DFT results

Ti4ZnN3 (P6_3/mmc, no. 194), point defect Bi_Ti (6-fold site), 12.5% Bi doping
functional: r2SCAN+SOC
density of states within about 0.4 eV of the Fermi energy: 0.429 states/eV per atom

La4InCl5 (P-1, no. 2), point defect Va_La^0 (next to 4 Cl and 2 In), 30 atoms per supercell
functional: DFT-HSE06
density of states within about 0.4 eV of the Fermi energy: 0.305 states/eV per atom

Fe2NiGa (F-43m), neutral Ga-on-Ni antisite, 32-atom cell
functional: DFT-r2SCAN
density of states within about 0.4 eV of the Fermi energy: 0.469 states/eV per atom
spin polarisation near the Fermi level: -23.47 %
total magnetic moment per cell: 41.6 μB
highest spin moment of any atom: 2.823 μB

SrRh6SiAs3 (P-6m2, no. 187), point defect Va_Rh^0 (12-fold site), 33 atoms per supercell
functional: DFT-r2SCAN
density of states within about 0.4 eV of the Fermi energy: 0.438 states/eV per atom

BaSrRhGe (R3m, no. 160), point defect N_i^0, 28 atoms per supercell
functional: HISS
density of states within about 0.4 eV of the Fermi energy: 0.733 states/eV per atom

Sr2AuIn3 (Cm, no. 8), point defect Tl_In (site 3 of 3), on 1 of 12 sublattice sites
functional: mBEEF
density of states within about 0.4 eV of the Fermi energy: 0.438 states/eV per atom

Ta2PdAl3 (P63/mmc)
functional: DFT-r2SCAN
density of states within about 0.4 eV of the Fermi energy: 0.362 states/eV per atom

Cu2Sn (P4/nmm, no. 129), point defect As_Sn, on 1 of 8 sublattice sites
functional: DFT-r2SCAN
density of states within about 0.4 eV of the Fermi energy: 0.303 states/eV per atom

B11 TiAu, point defect Sn_Ti, on 1 of 16 sublattice sites
functional: DFT-PBEsol
density of states within about 0.4 eV of the Fermi energy: 0.600 states/eV per atom

Bi2Te3-type indium(III) telluride, point defect Se_Te (6-fold site), on 1 of 21 sublattice sites
functional: DFT (LDA)
density of states within about 0.4 eV of the Fermi energy: 0.386 states/eV per atom

Sr2TiTaO6 (Fm-3m, no. 225)
functional: DFT (LDA)
density of states within about 0.4 eV of the Fermi energy: 0.211 states/eV per atom

Ag2Al3 (R-3m, no. 166), point defect Xe_i^0, 35 atoms per supercell
functional: DFT-PBEsol
density of states within about 0.4 eV of the Fermi energy: 0.285 states/eV per atom

Mg4Bi3 (I-43d, no. 220), point defect Mg_Bi^0, 28 atoms per supercell
functional: MGGAC
density of states within about 0.4 eV of the Fermi energy: 0.282 states/eV per atom

WOBr2I2 (C2/m, no. 12), point defect S_Br, 16.7% S doping
functional: optPBE-vdW
density of states within about 0.4 eV of the Fermi energy: 0.477 states/eV per atom

Pd3InAs (P1, no. 1)
functional: HSEsol
density of states within about 0.4 eV of the Fermi energy: 0.298 states/eV per atom

NbSe2 (niobium diselenide) (P6_3/mmc, no. 194), point defect Ta_Nb (site 1 of 2), on 1 of 12 sublattice sites
functional: rVV10
density of states within about 0.4 eV of the Fermi energy: 0.644 states/eV per atom

Y6C2PS3 (C2/m), B substituting for C, 1 in 6
functional: TASK
density of states within about 0.4 eV of the Fermi energy: 0.128 states/eV per atom

ScZrTiAl (P4/nmm, no. 129), point defect Va_Zr^0, 32 atoms per supercell
functional: DFT-PBEsol
density of states within about 0.4 eV of the Fermi energy: 1.099 states/eV per atom

Ti3Se4 (P6_3/m, no. 176), point defect Ag_Ti, on 1 of 12 sublattice sites
functional: GFN1-xTB (tight binding)
density of states within about 0.4 eV of the Fermi energy: 2.647 states/eV per atom

VCuGa2 (P4/mmm, no. 123), point defect Va_Ga^0, 32 atoms per supercell
functional: DFT-r2SCAN
density of states within about 0.4 eV of the Fermi energy: 0.412 states/eV per atom

La3NiAl3Ge2 (P-62m, no. 189)
functional: DFT-r2SCAN
density of states within about 0.4 eV of the Fermi energy: 0.485 states/eV per atom

HfNi2Si2 (I4/mmm, no. 139), point defect Pb_Ni, 10% Pb doping
functional: rVV10
density of states within about 0.4 eV of the Fermi energy: 0.412 states/eV per atom

SrRh2Zn2 (I4/mmm, no. 139), point defect Va_Rh^0 (4-fold site), 30 atoms per supercell
functional: r2SCAN+SOC
density of states within about 0.4 eV of the Fermi energy: 0.499 states/eV per atom

CaInN (P4/nmm, no. 129)
functional: DFT-PBEsol
density of states within about 0.4 eV of the Fermi energy: 0.111 states/eV per atom